| Crystal | Case | Functional | Remark | Result |
|---|---|---|---|---|
| pristine Mo(110) | C atom (bonded to 3 H and F) of intact adsorbed CH3F, surface coverage 0.89 nm⁻² | r2SCAN+rVV10 | - | bond length C-H 1.09 Å; bond length C-F 1.42 Å; height above the adsorbate-free surface's top heavy atom 3.4 Å |
| bare RuAl(110) | C atom (bonded to H, 2 C and Ru, and to Ru of the surface) of intact adsorbed (2,4-dimethylpentadienyl)(ethylcyclopentadienyl)ruthenium, coverage 1.00 per nm² | r2SCAN+rVV10 | partly dissociated, with a bond stretched by over 18% | bond length C-H 1.14 Å; bond length C-C 1.45 Å; bond length C-Ru 2.20 Å; bond length C-Ru (to the surface) 2.25 Å; height above the adsorbate-free surface's top heavy atom 2.4 Å |